Calculated properties

With r²SCAN, we obtain for Pt2CuSn (I4/mmm) a N(EF) with SOC of 0.26 per eV per atom.

Calculations on KTiS2 (R3m) with r²SCAN yield a closest Ti–S contact distance of 2.51 Å and a closest K–S contact distance of 3.08 Å.

With HSE06, we obtain for Na2AgYBr6 (R3) a calculated band gap of 4.60 eV.

Calculations on Zr2NiIr3Si4 (P-4m2) with r²SCAN yield an enthalpy of formation of -0.93 eV/atom.

Calculations on alpha-NaHg with r²SCAN yield a reflectivity at 450 nm of 29 %, a reflectivity at 550 nm of 69 %, a reflectivity at 633 nm of 82 % and a reflectivity at 650 nm of 83 %.

With r²SCAN, we obtain for Sc2Ni4P3 (P-62m) a Fermi-level DOS projected onto Sc 3d orbitals (per eV per Sc atom) of 0.35, a Fermi-level DOS projected onto Ni 3d orbitals (per eV per Ni atom) of 0.54 and a Fermi-level DOS projected onto P 3p orbitals (per eV per P atom) of 0.24.

Calculations on CuZn2Ga (P4/mmm) with r²SCAN yield a L* value of 88, a CIE a* of 1, a CIELAB b* of -2 and a CIE 1976 a,b chroma of 2.

With r²SCAN, we obtain for ordered Hf2Sn0.5Ge0.5 (P4/mcc) an unscreened intraband plasma energy of 3.43 eV, a minimum unscreened plasma energy over polarizations of 2.59 eV, a lowest volume plasmon energy Ep of 16.75 eV, an αs (opaque sample) of 48 %, a fraction of daylight transmitted by a 10-nm-thick film of 28 % and a width of the hyperbolic region of 0.00 eV.

With r²SCAN+rVV10, we obtain for RbCdIn2Br5 (I4/mcm) a main component Vzz of the EFG tensor at Rb of 0.35 ×10²¹ V/m², a Rb quadrupolar asymmetry parameter ηQ of 0.00, an absolute value of the nuclear quadrupole coupling constant of rubidium of 1.12 MHz, a highest nuclear quadrupole resonance frequency of rubidium of 0.561 MHz, a main component Vzz of the EFG tensor at Cd of -3.22 ×10²¹ V/m² and a Cd quadrupolar asymmetry parameter ηQ of 0.00.

With r²SCAN shifted to the HSE06 gap, we obtain for Rb2LiPdF6 (I4/mmm) an optical absorption edge at 1 μm⁻¹ (direct transitions only) of 2.86 eV, a calculated absorption edge offset above Eg of 0.05 eV, an optical absorption edge at 10 μm⁻¹ (direct transitions only) of 5.35 eV, a direct contribution to the absorption coefficient at 589 nm of 0.00 per μm and a photovoltaic efficiency limit of a 0.5 μm film from direct optical transitions of 4.4 %.

With r²SCAN, we obtain for Mg8ZnGa2 (Immm) a main component Vzz of the EFG tensor at Zn of -1.48 ×10²¹ V/m², a Zn quadrupolar asymmetry parameter ηQ of 0.76, an absolute value of the nuclear quadrupole coupling constant of zinc of 4.37 MHz, a highest nuclear quadrupole resonance frequency of zinc of 1.20 MHz, a main component Vzz of the EFG tensor at Ga of -2.47 ×10²¹ V/m² and a Ga quadrupolar asymmetry parameter ηQ of 0.84.

Calculations on HfPd6Au5 (Cmmm) with r²SCAN yield an occupation n_5d per Hf atom of 2.7, an occupied Hf 5d band centre relative to EF of -3.48 eV, an occupation n_4d per Pd atom of 9.4, an occupied Pd 4d band centre relative to EF of -2.59 eV, an occupation n_5d per Au atom of 9.7 and an occupied Au 5d band centre relative to EF of -4.28 eV.